Computed values

We ran r²SCAN+D3(BJ) on KAg2PCl6 (space group R3) (remark: doubtful) and found that its volume is 30.5 Å³/atom.
We ran MACE-MPA-0 (machine-learned potential) on CoAgCu3 intermetallic (space group R3m) and found that its Voigt–Reuss–Hill shear modulus is 44.07 GPa, its Young's modulus (Voigt–Reuss–Hill average) is 118.3 GPa, its elastic stiffness constant C11 is 214.0 GPa, its elastic stiffness constant C12 is 106.5 GPa, its elastic stiffness constant C13 is 71.75 GPa and its elastic stiffness constant C33 is 204.2 GPa.
We ran PBEsol on KSc2Cl6 (potassium scandium chloride) (space group P-31m) and found that its volume is 27.9 Å³/atom.
When Pd5AuP (palladium gold phosphide) (space group P4/mmm) is calculated with PBEsol, the lowest ω_opt(Γ) (< 0 if imaginary) is 77.04 1/cm.
We ran r2SCAN on Ge10SiC (space group Cm) (at 4 GPa) and found that its length of lattice vector a is 14.19 angstrom, its b lattice parameter is 3.795 angstrom, its cell parameter along the c axis is 9.116 angstrom, its mass density is 5.400 g/cm^3, its average nearest-neighbor distance is 2.259 angstrom and its shortest C–neighbor distance in the first coordination shell is 2.038 angstrom.
When Sc5HfN5 (scandium hafnium nitride) (space group C2/m) is calculated with PBEsol, the electronic DOS in a window of about ±0.4 eV centered on the Fermi energy is 0.280 states/eV per atom.
When RbLi2LaCl6 (rubidium lithium lanthanum chloride) (space group R-3) is calculated with WC, the calculated energy gap is 4.90 eV.
We ran r²SCAN+rVV10 on FeNb2S6 (iron niobium sulfide) (space group Cm) (+1.6% uniaxial strain along [010]) and found that its volume is 18.5 Å³/atom.
We ran HSE06 on LuLiSn2 intermetallic (space group P4/nmm) and found that its volume is 22.8 Å³/atom.
We ran r2SCAN on TaNb2VN4 (tantalum niobium vanadium nitride) (space group Pmm2) (at 3 GPa) and found that its lowest ω_opt(Γ) (< 0 if imaginary) is 183.9 1/cm.
We ran PBEsol on Ca2HfO4 (calcium hafnium oxide) (space group I4/mmm) and found that its electron effective mass m* is 0.50 m_0.
We ran DD-RSH-CAM on As2SO2 (space group P1) (P1 order with 56% unlike pairs) and found that its calculated energy gap is 4.58 eV.
We ran PBEsol on FeTi2Si2 (iron titanium silicide) (space group C2/m) (-2% biaxial strain in the (001) plane) and found that its R(589 nm) is 50.89 %, its RI at 589 nm is 3.044, its optical extinction coefficient at a wavelength of 589 nm is 2.905, its RI at 193 nm is 2.038 and its optical extinction coefficient at a wavelength of 193 nm is 2.044.
When NiBi2O6 (nickel bismuth oxide) (space group P42/mnm) (spins alternating (001) planes) is calculated with BEEF-vdW, the net spin moment is 0.00 μB/atom.
We ran HSE06 on FeAu (space group P4/mmm) and found that its formation energy from the elements is -0.04 eV per atom.
We ran BLYP on CeSn intermetallic (space group I41/amd) and found that its electronic DOS in a window of about ±0.2 eV centered on the Fermi energy is 2.795 states/eV per atom, its average electron speed at the Fermi level is 1.317 10⁵ m/s, its spin polarization around the Fermi energy is 56.81 % and its maximum spin magnetic moment on a single atom is 0.576 μ_B.